BaBi2O4 in C2/m, sheet, 1 layer
functional: HISS+SOC
computed bandgap: 4.64 eV

BaZnP in No. 12, (100) face, 11.4 Å thick layer
functional: r2SCAN+SOC
electron affinity (EA): 2.85 eV

Sc6GeS5 in C2/m, B substituting for S (site 3 of 3), 1 in 20
functional: BEEF-vdW
remark: doubtful: it includes the strain energy of another functional's geometry
ΔE_sub: 2.33 eV

pyrite-type PdSe2, palladium-site niobium (Nb_Pd), on 1 of 8 sublattice sites
functional: DFT-r2SCAN
lattice constant a: 6.238 Å
average distance from the dopant site to its 6 nearest neighbors: 2.578 Å
ΔV_atom/V_atom: 0.050 %